DFT results

Al(N(CH3)2)(Me-amd) adsorbed on Al/Rh-terminated RhAl(110), Me-amd: N,N'-dimethylacetamidinate by rev-vdW-DF2 -> shortest Al–Rh bond length between adsorbate and surface 2.44 angstrom, shortest bond from adsorbate Al to surface Al 2.81 angstrom, shortest N–Al bond length between adsorbate and surface 2.06 angstrom, d(Al–N) in the adsorbate 1.94 angstrom, maximum C-N bond length within the adsorbate 1.48 angstrom, d(Al–C) in the adsorbate 2.35 angstrom